With r²SCAN+rVV10, we obtain for Sb-doped monoclinic Hf0.5Zr0.5O2 (P21/c) with Sb on 12.5% of cation sites and charge-compensating vacancies on 3.12% of O sites (stress-free, Hf14Zr14Sb4O62 SQS supercell, one configuration) an effective number of nearest neighbors of O of 3.3 and a d_mean(O), bond length of 2.127 angstrom.
With r²SCAN+rVV10, we obtain for (Ga,Ta)-codoped HfO2 in the non-polar Pbcn phase, with Ga on 12.5% and Ta on 12.5% of cation sites (stress-free, Hf24Ga4Ta4O64 SQS supercell, one configuration) an effective number of nearest neighbors of O of 2.9 and a d_mean(O), bond length of 2.051 angstrom.
Calculations on Ba-doped monoclinic Hf0.5Zr0.5O2 (P21/c) with Ba on 3.12% of cation sites and charge-compensating vacancies on 1.56% of O sites (lattice-matched to the polar phase's (001) plane under +2% biaxial strain, own minimum-energy orientation, cation disorder from a single Zr16Hf15BaO63 SQS) with r²SCAN+rVV10 yield an effective number of nearest neighbors of O of 3.3 and a d_mean(O), bond length of 2.132 angstrom.
Calculations on cubic (B1) AlN with 4.17% cation-site Be and 4.17% anion-site O substitution (stress-free, Al46Be2N46O2 SQS supercell, one configuration) with r²SCAN+rVV10 yield an effective number of nearest neighbors of O of 5.2 and a d_mean(O), bond length of 2.031 angstrom.
With r²SCAN+rVV10, we obtain for polar orthorhombic (Pca21) Hf0.5Zr0.5O2 with Al on 6.25% of the cation sites and compensating vacancies on 1.56% of the O sites (clamped to the polar phase's (001) plane at 0% biaxial strain, in its own lowest orientation, one quasi-random Hf15Zr15Al2O63 cell) an effective number of nearest neighbors of O of 3.3 and a d_mean(O), bond length of 2.113 angstrom.
With r²SCAN+rVV10, we obtain for Hf0.5Zr0.5O2 + 6.25 at.% Ga (cation basis), orthorhombic Pbca, antipolar, with 1.56% of O sites empty to balance the dopant charge (lattice-matched to the polar phase's (111) plane under 0% biaxial strain, own minimum-energy orientation, cation disorder from a single Hf15Zr15Ga2O63 SQS) an effective number of nearest neighbors of O of 3.4 and a d_mean(O), bond length of 2.126 angstrom.
With r²SCAN+rVV10, we obtain for polar orthorhombic (Pca21) Hf0.5Zr0.5O2 with Ge on 6.25% of the cation sites (clamped to the polar phase's (001) plane at -2% biaxial strain, in its own lowest orientation, one quasi-random Hf15Zr15Ge2O64 cell) an effective number of nearest neighbors of O of 3.2 and a d_mean(O), bond length of 2.112 angstrom.
With r²SCAN+rVV10, we obtain for the antipolar Pbca polymorph of Hf0.5Zr0.5O2 containing 12.5% lanthanum in its cation sublattice and 6.25% fluorine in its anion sublattice (stress-free, Hf14Zr14La4O60F4 SQS supercell, one configuration) an effective number of nearest neighbors of O of 3.3, a d_mean(O), bond length of 2.153 angstrom, an effective number of nearest neighbors of F of 2.7 and a d_mean(F), bond length of 2.242 angstrom.
Calculations on (In,Nb)-codoped HfO2 in the non-polar Pbcn phase, with In on 6.25% and Nb on 6.25% of cation sites (stress-free, Hf28In2Nb2O64 SQS supercell, one configuration) with r²SCAN+rVV10 yield an effective number of nearest neighbors of O of 2.9 and a d_mean(O), bond length of 2.075 angstrom.
With r²SCAN+rVV10, we obtain for polar orthorhombic (Pca21) Hf0.5Zr0.5O2 with Gd on 6.25% of the cation sites and compensating vacancies on 1.56% of the O sites ((111) film at +1% biaxial strain, one quasi-random Hf15Zr15Gd2O63 cell) an effective number of nearest neighbors of O of 3.4 and a d_mean(O), bond length of 2.147 angstrom.
With r²SCAN+rVV10, we obtain for Al/Ce co-doped o-HfO2 (nonpolar Pbcn, 6.25 cation% Al, 3.12 cation% Ce, 1.56% of O sites vacant for charge compensation) (stress-free, Hf29Al2CeO63 SQS supercell, one configuration) an effective number of nearest neighbors of O of 2.9 and a d_mean(O), bond length of 2.070 angstrom.
With r²SCAN+rVV10, we obtain for Hf0.5Zr0.5O2:Si (Pca2₁, Si on 6.25% of cation sites) (lattice-matched to the polar phase's (001) plane under +2% biaxial strain, own minimum-energy orientation, cation disorder from a single Hf15Zr15Si2O64 SQS) an effective number of nearest neighbors of O of 2.9 and a d_mean(O), bond length of 2.077 angstrom.